Relaxed structures from a DFT study of these cases:
- S on Si's site with added H near the interface of Si4O5N2 on Si(001)
- S on Si's site near the interface of Si4O5N2 on Si(001)

They can include metastable forms and reference structures, such as a clean host or a free molecule. Learned potentials proposed many of the starting structures, and made any amorphous part.

A periodic cell (H7N22O54SSi153, charge -1), relaxed in HSE06:
237
Lattice="11.5491 0 0 0 11.5491 0 -0.5436 -0.5228 28.8671" pbc="T T T"
O 10.91 7.284 0.168
O 3.283 11.316 0.324
O 0.38 11.351 0.315
Si 10.289 11.416 0.519
Si 9.294 3.828 0.579
O 5.123 6.028 0.601
Si 4.923 11.245 0.627
Si 2.193 3.562 0.664
Si 4.553 7.539 0.668
Si 5.18 3.287 0.838
Si 9.467 7.446 1.007
Si 2.257 7.593 1.038
Si 1.832 11.353 1.129
Si 9.55 1.783 1.826
O 5.538 8.076 1.846
Si 5.45 5.244 2.044
Si 1.785 5.527 2.033
Si 9.541 9.578 1.972
Si 5.462 1.45 2.131
Si 1.827 1.831 2.238
Si 9.365 5.513 2.229
Si 5.514 9.665 2.295
Si 1.801 9.431 2.395
Si 7.559 1.717 3.252
Si 11.34 1.864 3.419
Si 7.369 5.612 3.409
Si 11.39 5.565 3.426
Si 7.598 9.655 3.391
Si 3.634 5.565 3.515
Si 11.322 9.462 3.529
Si 3.684 1.727 3.636
Si 3.673 9.573 3.751
Si 7.458 3.649 4.707
Si 7.478 7.615 4.703
Si 7.562 -0.06 4.817
Si 11.337 7.501 4.817
Si 11.345 11.457 4.794
Si 3.677 3.69 4.918
Si 11.355 3.716 4.857
Si 3.678 7.519 4.882
Si 3.623 -0.093 5.062
Si 9.365 3.722 6.118
Si 9.383 7.541 6.132
Si 5.641 -0.111 6.228
Si 9.452 -0.089 6.194
Si 1.721 3.689 6.234
Si 5.624 3.684 6.213
Si 1.715 7.541 6.192
Si 5.622 7.566 6.187
Si 1.648 -0.104 6.265
Si 9.431 1.841 7.532
Si 9.362 5.627 7.513
Si 1.688 9.481 7.54
Si 9.426 9.488 7.502
Si 1.698 1.797 7.617
Si 5.606 1.785 7.595
Si 1.713 5.63 7.57
Si 5.62 5.636 7.551
Si 5.597 9.491 7.556
Si 3.659 1.772 8.923
Si 7.535 1.818 8.918
Si 11.318 1.809 8.935
Si 3.669 5.649 8.905
Si 11.293 5.615 8.869
Si 3.629 9.505 8.877
Si 7.523 9.512 8.907
Si 11.331 9.494 8.899
Si 7.498 5.676 8.96
Si 11.309 7.556 10.209
Si 3.649 -0.15 10.283
Si 7.557 -0.105 10.27
Si 11.347 -0.13 10.278
Si -0.193 3.717 10.285
Si 3.667 3.701 10.262
Si 7.505 3.727 10.28
Si 3.616 7.599 10.257
Si 7.477 7.632 10.317
Si 1.711 -0.155 11.628
Si 5.612 -0.049 11.582
Si 1.756 3.674 11.641
Si 9.425 3.66 11.62
Si 5.58 3.765 11.637
Si 1.648 7.527 11.571
Si 9.441 7.618 11.627
Si 9.455 -0.161 11.68
Si 5.508 7.757 11.656
Si 1.619 9.428 12.849
Si 9.46 5.628 12.851
Si 5.5 5.779 12.877
Si 1.754 1.75 13.042
Si 5.569 1.825 13.002
Si 9.446 1.758 13.041
Si 1.73 5.618 12.961
Si 9.442 9.487 13.093
Si 5.694 9.715 13.062
Si 7.492 5.79 14.056
S 3.81 10.128 14.129
Si -0.23 5.424 14.255
Si 3.654 5.817 14.34
Si -0.178 1.677 14.422
Si 7.49 1.728 14.368
Si 3.68 1.947 14.421
Si -0.134 9.379 14.361
Si 7.54 9.639 14.538
Si 7.327 3.852 15.282
Si -0.118 7.34 15.541
Si 7.49 7.548 15.616
Si 3.58 3.91 15.73
Si -0.133 -0.28 15.782
Si 3.879 0.074 15.775
Si -0.287 3.568 15.816
Si 7.665 -0.008 16.053
H 3.56 8.763 16.055
Si 3.692 7.304 16.202
Si 9.063 3.849 16.75
Si 5.633 4.406 16.799
Si 9.475 7.067 16.77
Si 1.833 0.119 16.966
H 1.799 1.621 16.99
Si 1.593 6.745 17.039
Si 5.808 6.721 17.029
Si 1.64 4.307 17.078
Si 5.641 -0.038 17.318
N 9.303 5.412 17.426
Si 9.731 -0.06 17.452
O 8.313 2.749 17.792
O 5.37 10.104 18.184
O 6.027 3.9 18.349
O 1.301 7.773 18.301
N 9.765 7.618 18.41
O 9.495 10.222 18.448
O 10.275 1.093 18.524
N 5.695 1.308 18.473
O 1.981 3.632 18.545
Si 6.92 2.577 18.625
O 6.335 6.905 18.571
Si 9.722 6 18.954
Si 1.875 -0.085 19.332
Si 9.41 8.929 19.412
O 11.154 5.45 19.482
O 3.421 8.647 19.53
Si 4.442 9.917 19.525
N 3.584 -0.127 19.621
Si 1.818 8.342 19.709
Si 4.564 1.29 19.808
N 1.069 1.441 19.943
Si 7.188 7.047 19.929
Si 10.893 1.287 20.026
Si 1.936 2.995 20.03
N 7.832 8.658 20.026
O 7.425 2.31 20.133
N 1.217 9.97 20.058
N 8.528 5.914 20.154
N 3.497 2.491 20.582
O 1.4 7.076 20.733
O 10.407 9.007 20.746
O 7.563 -0.321 20.835
Si 0.473 5.683 20.836
O 5.426 9.673 20.784
O 10.622 -0.035 20.903
O 10.177 2.459 20.901
O 1.341 4.264 20.967
H 6.2 6.843 20.991
Si 7.024 9.723 21.07
Si 7.062 1.171 21.248
Si -0.075 10.176 21.174
N 5.384 1.143 21.365
Si 9.047 5.624 21.753
H 2.927 0.485 22.099
Si 3.891 1.587 22.081
N 10.777 5.853 22.053
O 8.668 4.129 22.23
Si 9.281 2.64 22.263
O 8.018 1.634 22.466
O 8.116 6.66 22.587
O 7.304 9.235 22.604
O 0.552 10.363 22.672
Si 7.228 7.786 23.322
O 5.641 7.398 23.379
O 3.95 2.034 23.65
O 10.195 2.414 23.568
H 1.288 4.749 23.742
Si 10.968 6.151 23.739
O 10.797 7.733 24.091
Si 1.013 10.876 24.165
N 0.863 5.45 24.331
O 3.231 8.061 24.347
O 2.513 -0.068 24.375
H 7.086 4.36 24.358
O 9.652 5.526 24.473
O 0.055 0.528 24.645
Si 4.713 7.491 24.7
Si 3.584 1.034 24.92
N 7.827 7.737 24.927
Si 10.491 1.647 24.953
N 0.884 9.466 25.123
N 7.118 4.942 25.182
Si 8.387 6.081 25.324
O 4.911 0.257 25.425
O 4.614 6.011 25.388
Si 10.911 8.743 25.359
Si 2.2 8.481 25.548
O 9.789 9.895 25.464
O 9.211 0.9 25.605
N 5.374 8.607 25.83
O 10.994 2.763 25.994
Si 1.349 5.536 25.982
Si 7.053 8.822 26.041
N 7.267 10.543 26.036
O 3.043 1.951 26.136
Si 5.745 5.132 26.183
O 1.814 7.063 26.23
Si 8.896 11.003 26.261
O 2.479 4.461 26.401
Si 5.92 -0.094 26.663
O 10.899 7.901 26.732
O 2.959 9.366 26.65
N 5.101 3.665 26.806
N 8.875 6.16 26.946
Si 3.406 3.283 27.024
N 0 5.242 27.015
Si 4.448 9.089 27.181
O 6.465 1.286 27.313
Si -0.404 3.603 27.359
O 6.305 6.02 27.431
Si 10.462 6.503 27.436
O 7.449 8.373 27.554
Si 6.068 2.74 27.945
N 5.085 10.527 27.887
O 9.214 11.011 27.852
Si 7.633 6.792 27.952
O 0.715 2.832 28.215
O 4.359 7.883 28.23
O 9.878 3.585 28.325
O 7.427 3.416 28.49
H 1.199 7.308 28.547
N 3.183 2.988 28.732
